Calculations on a 5-layer stack of WSe2 in AbA BcB CbC BaB AcA stacking (stacking notation starts at the bottom, capitals mark anions) with optB86b-vdW (remark: not checked against measurements) yield a van der Waals gap between the facing atomic planes of layers 1 and 2 from the bottom of 3.198 angstrom, a van der Waals gap between the facing atomic planes of layers 2 and 3 from the bottom of 3.188 angstrom, a van der Waals gap between the facing atomic planes of layers 3 and 4 from the bottom of 3.198 angstrom and a van der Waals gap between the facing atomic planes of layers 4 and 5 from the bottom of 3.198 angstrom.
With r2SCAN+rVV10, we obtain for the 8-formula-unit SrTiO3 perovskite supercell with 4 Ca substituted for Sr ((111) layer, ε_biaxial = 0%, one quasi-random configuration, SG P1, pseudocubic setting with a ≤ b ≤ c) (remark: this method missed its lab check; the perovskite cell's tilts and polarity may come from its cation order; the cell is polar, so this may be a frozen ferroelectric's response; r2SCAN+rVV10 missed a lab check of how strain shifts anatase's soft mode; omits the quantum motion that keeps real SrTiO3 non-polar) an a-axis soft-mode frequency of 99 cm-1, a soft-mode frequency along the b axis of 40 cm-1, a soft-mode frequency along the c axis of 106 cm-1, a proportion of the ionic dielectric response along a arising from the soft phonon of 0.44, a relative weight of the soft mode in the phonon part of the permittivity (E ∥ b) of 0.85 and a relative contribution of the soft mode to the lattice dielectric constant along c of 0.15.
With r2SCAN-D4//ωB97X-D3(BJ), we obtain for FeF(CO)2 → FeF(CO) + CO (gas phase) (remark: not checked against measurements; a ground state's spin is unsure) a bond cleavage energy at 0 K of 1.04 eV.
With hybrid DFT (HSE06), we obtain for the point defect Ir_{Si} in 4H-SiC (P6_3mc) (at the h site of Si, total magnetic moment 0 μ_B for q = +1 and 1 μ_B for q = 0) (remark: such energies were too low in their lab check) a vertical luminescence energy for conduction-band electron capture, initial defect charge +1 of 1.07 eV, a vertical excitation energy from the defect level to the CBM, initial charge state 0 of 1.67 eV, a vertical luminescence energy for valence-band hole capture, initial defect charge 0 of 1.47 eV and a vertical valence-band-to-defect transition energy, initial charge +1 of 2.07 eV.
With PBEsol ΔSCF on r2SCAN geometries, we obtain for a nearest-neighbor V_{O}–Zn_{Ga} pair in InGaZnO4 (P2/m) (Ga and Zn ordered in rows, charge +1, on the O site with 2 Ga at 1.88 to 2.15 Å and 2 Zn at 1.97 Å, atom: O with 1 Zn at 1.94 Å and 3 In at 2.19 to 2.22 Å, 1.9 Å from the defect) (remark: such values missed their lab check) an O 1s core-level shift relative to the same site in the perfect crystal of 0.20 eV and an O 1s core-level binding energy shift relative to the average over O sites in the perfect crystal of 0.07 eV.
Calculations on a regular O atom near the interface of amorphous Al2O3 on amorphous In3GaZn2O8 (1.1 Å into the amorphous In3GaZn2O8 from interface 1, total charge +1, reaction: O-H → H on another O, sought towards the channel's middle) with HISS + transition-state theory with a kT/h prefactor (remark: one path at one site in one model; may include a change elsewhere in the stack; not checked against measurements) yield a log10 k_f (k_f in s⁻¹, ZPE-corrected) at 125 °C of -11.2, a log10 k_f (k_f in s⁻¹, ZPE-corrected) at 400 °C of -1.1, a log10 of the ZPE-corrected reverse rate constant in s⁻¹ at 125 °C of 7.2 and a log10 of the ZPE-corrected reverse rate constant in s⁻¹ at 400 °C of 9.8.
Calculations on the gas-phase dissociation CoCl2(PMe3) → CoCl(PMe3) + Cl with r2SCAN-D4//ωB97X-D3(BJ) (remark: not checked against measurements) yield a bond cleavage energy at 0 K of 3.59 eV.
With r2SCAN+rVV10//rev-vdW-DF2, we obtain for the splitting of surface-bound SiHOC(CH3)(CHC(CH3)(O)) into surface-bound acac and SiH fragments on the NiSi2(111) slab terminated by silicon (acac: acetylacetonate) (remark: not checked against measurements) a ΔE of reaction with adsorbates at infinite separation of 0.80 eV.
Calculations on the elementary step C2H4* → CH2CH* + H* on the Ni-terminated (100) surface of δ-Ni2Si (axes b < a < c) with harmonic transition-state theory on optB88-vdW//rev-vdW-DF2 (remark: the same calculation in rev-vdW-DF2 missed its lab check on barriers) yield a log₁₀ of the forward rate constant k_f (s⁻¹) at 200 °C of 2.9, a log₁₀ of the forward rate constant k_f (s⁻¹) at 300 °C of 4.6, a log₁₀ of the forward rate constant k_f (s⁻¹) at 400 °C of 5.7, a 300 °C reverse rate constant per site at unit coverages, log10(k/s⁻¹) of 9.2 and a base-10 logarithm of the reactive sticking coefficient at 300 °C of -0.5.
Calculations on an ordered monolayer of the thiol C11H24S (R-SH → RS* + ½ H2, R = undecyl) on bare (111)-oriented gold surface (molecular coverage 3.92 nm⁻², 2 per periodic cell) with BEEF-vdW on rev-vdW-DF2 geometries (remark: this kind of calculation missed its lab check; without the metal adatoms that real thiolates bind; such changes were mostly too negative; without the herringbone reconstruction) yield a work function change upon coating of -1.21 eV.
With DFT (r2SCAN), we obtain for Hf0.5Zr0.5O2 (T phase, P42/nmc symmetry) (lattice-matched to the polar phase's (001) plane under -2% biaxial strain, own minimum-energy orientation, cation disorder from a single Hf16Zr16O64 SQS) (remark: the same calculation in r2SCAN+rVV10 missed its lab check; functionals disagree widely) a tr(ε^S)/3 (static, relative) of 73.5, a mechanically clamped static dielectric constant in the film's thickness direction, with the fourfold axis in that direction of 17.2, a minimum principal value of the static relative permittivity tensor at fixed strain of 17.2, an intermediate principal component of the static permittivity tensor (clamped) of 82.7 and a largest principal static ε_r at constant strain of 120.6.
Calculations on the reaction O-Ru(EtCp)* + H2 → O-RuH* + EtCpH (co-reactant's ligand exchange; following O-H* + Ru(EtCp)(dmpd) → O-Ru(EtCp)* + Hdmpd; the grafted Ru is bonded to one O and one OH of the surface; dmpd = 2,4-dimethylpentadienyl) on α-cristobalite SiO2(101) with 4.9 single silanols per nm² (1.63 nm² cell) with rev-vdW-DF2//r2SCAN+rVV10 (remark: not checked against measurements; the reference surface relaxed to a lower form) yield an adsorption energy of the reactant before it reacts (negative values mean binding) of -0.38 eV, a reaction energy from separated reactants to separated products of 3.31 eV and a reaction energy for the lowest-energy site found, between separated reactants and separated products of 3.19 eV.
Calculations on the reaction SnCl2(g) + H* → SnHCl2* (insertion in a surface bond) at a surface Ge atom next to Ge on (001)-oriented silicon with a chemisorbed hydrogen adlayer (2×1 reconstruction) (A_cell = 2.36 nm²) with rev-vdW-DF2//r2SCAN+rVV10 (remark: not checked against measurements) yield a reaction barrier with respect to the adsorbed initial state of 1.36 eV, a saddle-point energy relative to the reactant asymptote of 0.74 eV, an E_a,rev of 1.19 eV and an overall E_a (max. rise from any state to a later state) of 1.36 eV.
Calculations on the reaction Mo(MeCp)(CO)2(NO) → Mo(MeCp)(CO)(NO)* + CO (Mo(MeCp)(CO)2(NO) = dicarbonyl(methylcyclopentadienyl)(nitrosyl)molybdenum) on hydroxylated m-ZrO2(-111) surface (4.5 bridging OH/nm²) (in-plane cell area 1.33 nm²) with r2SCAN+rVV10 yield a q_B(reacting O, TS) from Bader charge analysis of -1.23 e, a q_B(reacting Mo, TS) from Bader charge analysis of 1.73 e and a q_B(reacting C, TS) from Bader charge analysis of 1.05 e.
With DFT (PBEsol), we obtain for anatase TiO2:Sc (2 Sc replacing Ti, 1 O vacancy, 12-formula-unit cell) (most stable of the configurations tested, unstressed, P1 space group, axes in the ideal anatase setting with a ≤ b) (remark: the same calculation in r2SCAN+rVV10 missed its lab check; the cell is polar, so this may be a frozen ferroelectric's response) an a-axis soft-mode frequency of 153 cm-1, a soft-mode frequency along the b axis of 81 cm-1, a soft-mode frequency along the c axis of 339 cm-1, a proportion of the ionic dielectric response along a arising from the soft phonon of 0.12, a relative weight of the soft mode in the phonon part of the permittivity (E ∥ b) of 0.12 and a relative contribution of the soft mode to the lattice dielectric constant along c of 0.15.
Calculations on a regular Si-N bond near the interface of Si3N4 on the polar faces of GaN (1.1 Å into the amorphous Si3N4 from interface 2, the N face, (000-1), of GaN against Si3N4, total charge 0, reaction: Si-N + H2 → Si-H + H-N) with DFT (r2SCAN) (remark: one path at one site in one model; the bonds that change differ from those named; not checked against measurements) yield an IS energy referenced to the separated reactants, neutral site and gas-phase H2 of 0.13 eV, an E_TS − E(site⁰) − E(H2, gas) of 2.52 eV and a formation energy of the final state from the neutral site and gas-phase H2 of 0.28 eV.
Calculations on SiCl2I2 adsorbed on Si-terminated CoSi2(111) with rev-vdW-DF2 yield a vibrational zero-point energy change accompanying adsorption of 0.02 eV, a q_ads (Bader) of -0.01 e, a work function change upon adsorption at one adsorbate per 1.12 nm² of -0.11 eV and a highest harmonic vibrational frequency of the adsorbate of 563 cm-1.
Calculations on polar o-phase (Pca21) Hf0.5Zr0.5O2 containing uncompensated O vacancies at a site concentration of 4.69% (fully relaxed, one Hf16Zr16O61 special quasirandom structure (SQS), single-domain, x_1 along the long axis and x_3 along P, with P referenced to fluorite) with r2SCAN+rVV10 (remark: not checked against measurements) yield a 33 component of the piezoelectric strain tensor d of -4.9 pm/V, a 31 component of the piezoelectric strain tensor d of -1.2 pm/V, a 32 component of the piezoelectric strain tensor d of -2.1 pm/V, a 15 component of the piezoelectric strain tensor d of -2.0 pm/V, a 24 component of the piezoelectric strain tensor d of 7.3 pm/V and a substrate-clamped piezoelectric response d33,f along c of -6.09 pm/V.
With hybrid DFT (HSE06), we obtain for near-interfacial O_i defect in an a-HfO2/a-InGaZnO4 stack (3.9 Å into the amorphous HfO2 from interface 1, bonded to 3 Hf + 1 O at charge +2, bonded to 3 Hf at charge -2, Fermi level at the VBM of amorphous InGaZnO4, against O2 molecules) (remark: one site in one model; not checked against measurements) a defect formation energy E_f for q = +1 of -1.44 eV.
With r2SCAN+rVV10 on rev-vdW-DF2 geometries, we obtain for an ordered monolayer of the sulfonic acid C12H26O3S (R-SO3H → RSO3* + ½ H2, R = dodecyl) on unmodified TiN (100) surface (molecular coverage 4.48 nm⁻², 2 per periodic cell) (remark: this kind of calculation missed its lab check; such changes were mostly too negative) a work function change upon coating of 0.91 eV.
Calculations on gaseous TaF(NH2)⁻ (triplet, anion of: amidofluorotantalum) with ωB97X-D3(BJ) (remark: a ground state's spin is unsure) yield a Ta partial atomic charge (Hirshfeld) of -0.36 e, a F partial atomic charge (Hirshfeld) of -0.33 e, an amido ligand charge (Hirshfeld) of -0.31 e, a Hirshfeld spin density on Ta of 2.00, a Hirshfeld spin density on F of 0.00 and a Hirshfeld ρ_spin(NH2) of 0.00.
Calculations on the gas-phase dissociative ionization e⁻ + Mo(cod)(CO) → Mo(CO) + cod⁺ + 2 e⁻ (cod: 1,5-cyclooctadiene) with B2GP-PLYP-D3(BJ)//ωB97X-D3(BJ) (remark: not checked against measurements; the double hybrid and the other functionals disagree) yield a thermodynamic energy threshold E_thr at 0 K of 11.92 eV.
Calculations on scandium-doped wurtzite GaN (33.3% of cation sites) ((0001)-oriented film at 0% biaxial strain, single Ga32Sc16N48 special quasirandom structure) with DFT-LDA (remark: not checked against measurements) yield a lattice constant a of 3.270 angstrom and a c lattice parameter of 5.141 angstrom.
Calculations on Hf0.5Zr0.5O2 in the polar orthorhombic Pca2_1 structure with La replacing 3.12% and Sc replacing 3.12% of the cations, charge-balanced by vacancies on 1.56% of the O sites (fully relaxed, single Hf15Zr15LaScO63 SQS) with DFT (PBEsol) (remark: not checked against measurements) yield a Hill average of the bulk modulus, K_H of 204 GPa and a Hill average of the shear modulus, μ_H of 101 GPa.